second intermediate in the aqueous cleavage of the Ge-O bond of Ge(OH)-OGeOH (a cluster model of GeO) by water, 3 further explicit waters, in pure water, associative path; at this point: adduct by ωB97M-V/SMD//B3LYP-D4 -> Wiberg bond index (WBI) for the Ge-O bond to the departing group 0.44, IAO net charge q(Ge) of the central atom 0.84 e, IAO-derived partial atomic charge on the O being displaced -0.77 e
the first intermediate in the aqueous cleavage of the Ge-O bond of Ge(GeH3)2(OH)-OGeH3 (a cluster model of germanium's native oxide) by H3PO4, 3 further explicit waters, etchant at 1 mol/L, associative path; at this point: adduct by ωB97M-V/SMD//B3LYP-D4 -> Wiberg bond index (WBI) for the Ge-O bond to the departing group 0.72, IAO net charge q(Ge) of the central atom 0.86 e, IAO-derived partial atomic charge on the O being displaced -0.87 e
second intermediate in the aqueous cleavage of the Ge-O bond of Ge(OH)3-OSiH3 (a cluster model of SiGe's oxide) by acid hydrolysis with H3O⁺, 4 further explicit waters, etchant at 1 mol/L, associative path; at this point: adduct by ωB97M-V/SMD//B3LYP-D4 -> Wiberg bond index (WBI) for the Ge-O bond to the departing group 0.44, IAO net charge q(Ge) of the central atom 1.76 e, IAO-derived partial atomic charge on the O being displaced -0.84 e
the third transition state in the aqueous cleavage of the Ge-O bond of GeF3-OSi(OH)3 (a cluster model of a silicate of Ge) by HF with H3O⁺, 3 further explicit waters, etchant at 1 mol/L, its parts already together, associative path; at this point: H transfer by ωB97M-V/SMD//B3LYP-D4 -> Wiberg bond index (WBI) for the Ge-O bond to the departing group 0.45, IAO net charge q(Ge) of the central atom 1.87 e, IAO-derived partial atomic charge on the O being displaced -0.88 e
the second transition state in the aqueous cleavage of the Ge-O bond of Ge(OH)-OGeOH (a cluster model of GeO) by H3PO4, 3 further explicit waters, etchant at 1 mol/L, associative path; at this point: H transfer by ωB97M-V/SMD//B3LYP-D4 -> Wiberg bond index (WBI) for the Ge-O bond to the departing group 0.62, IAO net charge q(Ge) of the central atom 0.88 e, IAO-derived partial atomic charge on the O being displaced -0.84 e